Calculated properties

With r²SCAN, we obtain for tetragonal Tl2BaGeTe4 [I-42m] a net spin moment of 0.00 μB per atom. With r²SCAN, we obtain for tetragonal BaHf5Sn3 [P4/mmm] (remark: the magnetic order is undecided) a net spin moment of 0.07 μB per atom. Calculations on tetragonal NaMnC [P4/nmm] with r²SCAN yield a net spin moment of 0.00 μB per atom. Calculations on MnNi4Be2Ga [P4/mmm] with r²SCAN yield a net spin moment of 0.65 μB per atom. With r²SCAN+rVV10, we obtain for trigonal LiFeTaS3 [P3m1] a net spin moment of 0.00 μB per atom. With r²SCAN, we obtain for tetragonal W4Tc [I4/m] a net spin moment of 0.00 μB per atom. With r²SCAN+rVV10, we obtain for triclinic LaAgMgSe3 [P-1] a net spin moment of 0.00 μB per atom. With r²SCAN+rVV10, we obtain for trigonal BiAl3Te6 [P-31c] a net spin moment of 0.00 μB per atom.